amorphous Ga2O3, O atom (bonded to 3 Ga; 2.87 Å from the defect) at an O vacancy holding one H (charge +1; as H on metal; the missing O was bonded to 3 Ga; nearest metals Ga at 1.8 Å, Ga at 1.9 Å, Ga at 2.4 Å, Ga at 3.3 Å and Ga at 3.6 Å) by HSE06 on r²SCAN geometries (remark: such values missed their lab check; a learned potential made the glass) -> C_Q(¹⁷O) 5.31 MHz
Ru(0001) with 4.0 Cl/nm² on the terrace, etch step *RuO2Cl + *Cl → RuO2Cl2(g) (the Ru is an adatom, and takes Cl from the terrace), periodic surface cell, 1.01 nm² in area by transition-state theory on RPBE//r²SCAN+rVV10 (remark: not checked against measurements; a higher saddle may lie on the way; the products lie above the transition state) -> lg(k/s⁻¹) for passage over the barrier at 25 °C 2.0, lg(k/s⁻¹) for passage over the barrier at 250 °C 6.7, lg(k/s⁻¹) for passage over the barrier at 600 °C 9.3
Ge-doped tetragonal ZrO2 (P42/nmc) with 9.38% of the cation sites substituted, no applied stress, one SQS realization with cell contents Zr29Ge3O64 by PBEsol (remark: not checked against measurements; the cell is held, and may deform if free) -> average high-frequency dielectric constant ε∞ 5.50
surface-bound SiBrI3 on silicon-terminated tetragonal MoSi2(112) by rev-vdW-DF2 -> minimum adsorbate–surface I–Si distance 3.00 angstrom, d(Br–Si) in the adsorbate 2.23 angstrom, max. Si-I bond length (adsorbate) 2.54 angstrom
(101) surface of α-cristobalite SiO2 with a single-silanol density of 4.9 nm⁻², O atom (in C2H7HfO3Zn; bonded to Zn and Hf; accepting an H bond from O) of the adsorbed product of the step Hf-O-H* + ZnEt2 → Hf-O-ZnEt* + C2H6 (earlier: HfCl4 binds at O-H and loses Cl as HCl, then H2O replaces the grafted group's Cl with OH, releasing HCl (three times)), adsorbed at a surface density of 0.61 × 10¹⁴ per cm² by r²SCAN+rVV10 (remark: the product may have lower forms) -> interatomic distance between bonded O and Zn atoms 1.86 angstrom, interatomic distance between bonded O and Hf atoms 1.96 angstrom, hydrogen-bond distance to the H of the donor O–H group 1.60 angstrom, height h above the top non-H atom of the adsorbate-free slab 1.1 angstrom
amorphous In-Ga oxide (In:Ga = 3:1), In atom (bonded to 6 O; to 5 O without the defect; 2.49 Å from the defect) at interstitial H (charge +1; as a hydroxyl; nearest metals In at 2.5 Å, In at 2.7 Å, In at 2.7 Å, In at 2.9 Å and In at 3.0 Å) by r2SCAN (remark: such values missed their lab check, which had only other elements; a learned potential made the glass; includes a lasting rearrangement of the glass) -> ¹¹⁵In nuclear quadrupole coupling constant (C_Q) 178 MHz, asymmetry parameter of the nuclear quadrupole interaction 0.06
B2H6 adsorbed on amorphous InGaZnO4 with 6.9 OH per nm², coverage 0.86 per nm², intact by ωB97M-V//r²SCAN+rVV10 (remark: not checked against measurements; one small patch, and a learned potential made the glass; the surface is metastable, as it has a lower form; at best metastable, as a reacted form is lower in r2SCAN+rVV10) -> adsorption energy (negative if bound) -0.43 eV
the gas-phase dissociation ZnMe(NHtBu)⁻ → Zn(NHtBu) + CH3⁻ by ωB97M-V//ωB97X-D3(BJ) (remark: not checked against measurements; the ion is at best metastable) -> ΔE of dissociation at 0 K 2.85 eV
Rh (Fm-3m, cubic), substitutional chlorine by r²SCAN + defect scattering theory (remark: another form has nearly the same energy) -> residual resistivity per atomic percent in the dilute limit 4.17 μΩ cm per at.%
Al4Ni3 (Ia-3d, cubic) by rev-vdW-DF2 -> ω_max (no LO–TO splitting) 402 cm-1, zero-point energy 0.045 eV per atom, molar vibrational entropy at 298 K (per mole of formula units) 171.1 J/(mol K)
H–Si(100)(2×1) with one Si–H bond per dimer atom, C atom (in CO2; bonded to 2 O, and to Si of the surface) of reacted CO2 (inserted into a surface Si-Si bond), adsorbed at a surface density of 0.85 × 10¹⁴ per cm² by r²SCAN ΔSCF on r²SCAN+rVV10 geometries (remark: not checked against measurements; other products may be lower) -> C 1s XPS shift due to initial-state effects, relative to C with 2 bonded O neighbors in CO2 vapor -1.47 eV
gas-phase dissociative electron attachment e⁻ + SiMe2(OSiH3) → SiMe(OSiH3) + CH3⁻ by ωB97M-V//ωB97X-D3(BJ) (remark: not checked against measurements) -> thermodynamic threshold energy at 0 K 2.13 eV
gaseous CH3I, name: iodomethane by r²SCAN-D4//ωB97X-D3(BJ) (remark: this method's mean absolute error is over its lab check's limit) -> vertical ionisation energy (VIE) 9.38 eV
indium zinc oxide (amorphous, 2 In per 1 Zn), In atom (bonded to 4 O; to 5 O without the defect; 2.40 Å from the defect) at an O vacancy (charge 0; the missing O was bonded to 2 In and 2 Zn; nearest metals In at 1.7 Å, Zn at 2.2 Å, In at 2.4 Å, Zn at 2.6 Å and Zn at 3.3 Å) by r2SCAN (remark: such values missed their lab check, which had only other elements; a learned potential made the glass) -> ¹¹⁵In nuclear quadrupole coupling constant (C_Q) 257 MHz, asymmetry parameter of the nuclear quadrupole interaction 0.60
isolated neutral Mn–Sn diatomic system, ΔE = E_pair − ΣE_atom, lowest electronic state identified by scalar-relativistic Hartree-Fock (remark: not checked against measurements) -> energy relative to the separated atoms at R = 2.2 Å 1.027 eV, energy relative to the separated atoms at R = 2.4 Å -0.112 eV
beta-N4Si3 (P63/m, hexagonal), hafnium dopant on a silicon site, neutral charge state, defect density 1×10²⁰ cm⁻³ by HSE06 (partly with r²SCAN force constants) + T-matrix and Boltzmann transport (remark: the same calculation in r2SCAN missed its lab check; this method makes the pure crystal's conductivity far too high) -> mean phonon relaxation rate due to defect scattering at 2 THz 17 ns⁻¹, mean phonon relaxation rate due to defect scattering at 3 THz 510 ns⁻¹, mean phonon relaxation rate due to defect scattering at 4 THz 410 ns⁻¹, mean phonon relaxation rate due to defect scattering at 6 THz 120 ns⁻¹, mean phonon relaxation rate due to defect scattering at 8 THz 150 ns⁻¹, mean phonon relaxation rate due to defect scattering at 12 THz 130 ns⁻¹
La/Ta co-substituted Pca2₁ HfO2 (La on 6.25% of cation sites, Ta on 6.25% of cation sites), (001) epitaxial film, -2% biaxial strain, alloy modeled by one Hf28La2Ta2O64 SQS by r²SCAN+rVV10 -> ECN of La 6.8, average bond length of La 2.347 angstrom, ECN of Hf 6.7, average bond length of Hf 2.118 angstrom, ECN of Ta 6.6, average bond length of Ta 2.036 angstrom
gas-phase oxidative addition Ru(dmbd)(CO)2 + Si2H6 → Ru(SiH3)2(dmbd)(CO)2, dmbd: 2,3-dimethylbutadiene by r²SCAN-D4//ωB97X-D3(BJ) (remark: the same calculation in ωB97M-V missed its lab check on activation energies) -> enthalpy barrier at 298 K with respect to the free reactants on the singlet potential energy surface -29.0 kJ/mol
tantalum- and nitrogen-doped tetragonal Hf0.5Zr0.5O2 (space group P42/nmc) with Ta on 3.12% of the cation sites and N on 1.56% of the anion sites, no applied stress, one SQS realization with cell contents Zr16Hf15TaO63N by r2SCAN (remark: not checked against measurements) -> average high-frequency dielectric constant ε∞ 4.97
hydroxylated bixbyite In2O3(111) with 3.4×10¹⁴ cm⁻² bridging OH groups, reaction O-Sn(NMe2)3* + H2O → O-Sn(NMe2)2(OH)* + HNMe2 (co-reactant's ligand exchange; following O-H* + Sn(NMe2)4 → O-Sn(NMe2)3* + HNMe2; the grafted Sn is bonded to one O of the surface), slab model with a 1.78 nm² lateral cell by ωB97M-V//r²SCAN+rVV10 (remark: not checked against measurements) -> precursor-state adsorption energy before reaction (negative = bound) -0.71 eV, energy of reaction between isolated reactants and isolated products -0.12 eV, reaction energy from separated reactants to adsorbed products, before desorption -1.51 eV, E_des (product) 1.40 eV
Ir/Cu(110) (single adatom, 1.5% biaxial compression) by r²SCAN+rVV10 (remark: this method missed its lab check on metal adatoms; the adatom is metastable, as it's lower once it enters or rearranges the surface) -> atomic adsorption energy with respect to the isolated atom (negative means binding) -5.602 eV
gas-phase reaction GeI3 → GeI2 + I by CCSD(T)//PBE0-D3(BJ) -> BDE_298 92.5 kJ/mol
gas-phase elimination of an atomic hydrogen anion from Ta(O)H⁻ to leave TaO by ωB97M-V//ωB97X-D3(BJ) (remark: not checked against measurements) -> ΔE of dissociation at 0 K 3.06 eV
Hf0.5Zr0.5O2 in the polar orthorhombic Pca2_1 structure doped with Si at 6.25% of cation sites and containing uncompensated O vacancies at 3.12% of O sites, fully relaxed, one Hf15Zr15Si2O62 special quasirandom structure (SQS), single-domain, x_1 along the long axis and x_3 along P, with P referenced to fluorite by LDA (remark: not checked against measurements; uncertain, as one strain is very soft) -> d31 -0.4 pm/V, d32 -1.7 pm/V, d15 0.1 pm/V, d24 12.3 pm/V
short-circuited Pt(001)/PbTiO3(001)/Pt(001) capacitor with a tetragonal P4mm film, tFE = 17 cation layers, TiO2-terminated, film strain εxx = εyy = -2%, FCC Pt strained to the FE lattice, sharp interfaces, single domain by TASK on r²SCAN+rVV10 geometries (remark: the same calculation in HSE06 missed its lab check) -> electron Schottky barrier height with polarization pointing away from the interface 1.50 eV, n-type SBH (polarization into the interface) 1.66 eV, p-type Schottky barrier with polarisation pointing away from the interface 1.11 eV, hole SBH at the interface on the head side of the polarization vector 0.95 eV
pyridine adsorbed on Si0.5Ge0.5(100), with OH on each dimer's Si and H on its Ge, on alternate sides of the row, molecular adsorption, coverage 0.82 nm⁻² by r²SCAN+rVV10 (remark: one random arrangement of the alloy) -> shortest O-H···N hydrogen bond length, from surface H to acceptor N 1.64 angstrom
Sr5Ti4O13 in the Ruddlesden-Popper structure, (001) film clamped to the lattice of SrVO3, space group Ccce, the ideal Ruddlesden-Popper cell's axes a ≤ b, single domain at 0 K and fixed strain by r²SCAN+rVV10 with PBEsol's Born charges and ε∞ (remark: this method missed its lab check) -> ΔD/(ε0 ΔE) normal to the film between E = ±1 MV/cm 69.6, P(1 MV/cm) − P(0) along the film normal 6.07 μC/cm2, dielectric energy storage density under a field of 1 MV/cm perpendicular to the film 3.01 J/cm³
gas-phase dipolar dissociation e⁻ + Y(OH) → Y⁺ + OH⁻ + e⁻ by B2GP-PLYP-D3(BJ)//ωB97X-D3(BJ) (remark: not checked against measurements; a ground state's spin is unsure) -> thermodynamic threshold energy at 0 K 10.06 eV
NbSi2(11-20) surface Si vacancy (C40, Nb/Si-terminated), lowest-energy termination, no surface reconstruction by r2SCAN (remark: not checked against measurements; its lowest form is Si vacancy plus Si on Nb's site plus Nb on Si's site; this ideal face wouldn't be stable in equilibrium) -> Vineyard pre-exponential factor of the jump rate along [001] 32 THz, magnitude of the imaginary frequency at the saddle point, along [001] 2.1 THz
lanthanum-doped wurtzite AlN (8.33% of cation sites), (0001) film, biaxial strain ε = +2%, one Al44La4N48 quasirandom cell, no domain walls by r2SCAN (remark: not checked against measurements) -> stiffness matrix element C11 306 GPa, stiffness matrix element C12 108 GPa, stiffness matrix element C13 102 GPa, stiffness matrix element C33 293 GPa, stiffness matrix element C44 105 GPa
surface reaction MoOCl3_ads → MoOCl2_ads + Cl_ads on single-crystal Mo(321) by optB88-vdW//rev-vdW-DF2 (remark: the same calculation in rev-vdW-DF2 missed its lab check; it probably has a faster way to split; no saddle, as the path falls straight to the products) -> maximum energy along the proposed reaction path, relative to the adsorbed reactant 0.01 eV, E_max(proposed path) − E(gas-phase reactant) -6.34 eV
isolated neutral Sr–Sb diatomic system, ΔE = E_pair − ΣE_atom, lowest electronic state identified by scalar-relativistic CCSD(T) (remark: not checked against measurements) -> energy relative to the separated atoms at R = 0.9 Å 372.3 eV, energy relative to the separated atoms at R = 1 Å 243.1 eV, energy relative to the separated atoms at R = 1.1 Å 164.4 eV, energy relative to the separated atoms at R = 1.2 Å 113.6 eV, energy relative to the separated atoms at R = 1.3 Å 78.98 eV, energy relative to the separated atoms at R = 1.4 Å 54.94 eV